Calculated properties

crystal; space group; functional; remark; average electron effective mass [m_0]
CsKLi₂Sn₂S₄; Cm; PBEsol; -; 0.35
HgTl₂SnBr₄; C2/m; r2SCAN; -; 0.31
Sc₄YAlN₆; Amm2; r2SCAN; -; 0.26
SrZn₂Cl₆; C2/m; AM05; -; 0.58
Sr2HfSnO6; C2/m; TASK; -; 0.50
CaMg5N2Bi2; I4/mmm; r2SCAN; -; 0.14
BaSr2O3; P-3m1; PBEsol; -; 0.52
Zn3In3As2PTe3; Cm; BLYP+D3; doubtful: the gap is so narrow that the bands may be inverted; 0.03
NaTlBa₂Br₆; R3; WC; -; 1.25
Ba₂SrSb₂; P3̄m1; vdW-DF2; doubtful; 0.17
Ca₂GeTe₃; P3̄m1; TASK; -; 0.38
Bi₅SbWO₁₂; P1; PBEsol; doubtful; 0.80